Task: estimate the DFT (LDA) result for SnSi₃O₈ (Cmmm).
Answer: calculated width of the largest electronic gap close to E_F 3.268 eV and calculated energy gap between occupied and unoccupied states 3.268 eV